Simulation summary

Task: estimate the LDA+SOC result for YZnAsO in P4/nmm.
Answer: directionally averaged hole effective mass (harmonic mean) 0.293 mₑ

Q: What does PET-OMAD-S (machine-learned potential) give for InGa3N2As2 in P3m1?
A: The Hill shear modulus is 38.41 GPa, the E_Hill is 101.2 GPa, the elastic modulus C11 is 139.7 GPa, the elastic modulus C12 is 67.31 GPa, the elastic modulus C13 is 59.42 GPa and the elastic modulus C33 is 177.9 GPa.

Q: What does MACE-MPA-0 (machine-learned potential) give for Pb2GeO4 in I4/mmm?
A: The mean atomic volume is 14 Å³ per atom.

Q: What does HSE06 give for Ga5Al2Sb7 in I-4m2?
A: The enthalpy of formation is -0.3 eV per atom.